Simulation summary

## Lu₂CoGe₂ (C2/m)
PBEsol, quasi-harmonic to first order results
orientationally averaged linear TEC α at room temperature (GGA-PBEsol): 10.4 ×10⁻⁶ K⁻¹
PBEsol mean coefficient of linear thermal expansion (CLTE) between 300 and 1000 K: 10.9 ×10⁻⁶ K⁻¹
average Grüneisen parameter at room temperature (PBEsol): 1.52
PBEsol temperature derivative of pressure at constant volume at room temperature: 3.40 MPa/K